compound & symmetry & system & functional & remark & E_form [eV/atom] \\
\hline
Sb2Se2Te & R3m & - & LDA & doubtful: it includes the strain energy of another functional's geometry & -0.24 \\
NbWS3Te & P3m1 & - & PBE+D3(BJ) & - & -0.80 \\
ordered HfS0.5Se1.5 & C2 & - & MACE-MPA-0 (machine-learned potential) & - & -1.13 \\
CsPbBr3 & Amm2 & - & GGA-PBE & - & -1.42 \\
VGe2 & Pnma & - & PW91 & doubtful: it includes the strain energy of another functional's geometry & -0.10 \\
VSeTe & R3m & - & optB88-vdW & - & -0.50 \\
WNbSi4 & I4_1/amd & - & MACE-MPA-0 (machine-learned potential) & - & -0.42 \\
ScRuNi2O6 & R3 & - & GGA-PBE & not the ground state & -1.47 \\
Ga2AlInS6 & Cm & - & r²SCAN & - & -0.87 \\
Al6P5As & C222 & - & r²SCAN & - & -0.73 \\
MgY2SnS6 & P-6m2 & - & GGA-PBE & - & -1.30 \\
Na2SO & P31m & - & GGA-PBEsol & doubtful: it includes the strain energy of another functional's geometry & -1.03 \\
Cs2NaAlH6 & Fm-3m & - & SevenNet-l3i5 (machine-learned potential) & - & -0.21 \\
HfSnSe4 & Cmmm & - & PET-OMat-S (machine-learned potential) & - & -0.66 \\
ordered Hf0.5Zr0.5S2 & C2/m & - & rev-vdW-DF2 & - & -1.72 \\
TaNbGa6 & P4/mmm & - & r²SCAN & - & -0.28 \\
Pb3Ge5 & C222 & - & r²SCAN & - & 0.30 \\
TaSbO5 & Pm & - & GGA-PBE & - & -2.03 \\
Ta2Nb2AsBi3 & C2 & - & GGA-PBE & doubtful: it includes the strain energy of another functional's geometry & 0.32 \\
Fe2Ni5 & C2/m & - & GGA-PBEsol & - & -0.04 \\
CuCoPtNi & Pmmm & - & optB88-vdW & doubtful: it includes the strain energy of another functional's geometry & 0.02 \\
Zr2OsCo3 & R-3m & - & GGA-PBE & - & -0.36 \\
Ta2Si3C5 & P3m1 & - & MACE-MPA-0 (machine-learned potential) & - & -0.10 \\
Y2InGaN4 & R3m & - & GGA-PBEsol & - & -0.85 \\
TaWMoP3 & P-6 & - & LDA & - & -0.79 \\
GaScN2 & P-6m2 & - & GGA-PBEsol & - & -1.08 \\
Ni3Ag3Sn2 & Pmm2 & - & PET-OMat-S (machine-learned potential) & - & 0.04 \\
MnCrO4 & - & sheet & WC & - & -1.78 \\
YCr2Fe10 & Immm & - & GGA-PBE & - & 0.00 \\
Fe2Ni & I4/mmm & - & LDA & doubtful: it includes the strain energy of another functional's geometry & 0.06 \\
HgAlO2 & R-3m & - & SevenNet-l3i5 (machine-learned potential) & - & -1.78 \\
CuNiSn & I4/mmm & - & GGA-PBE & - & -0.11 \\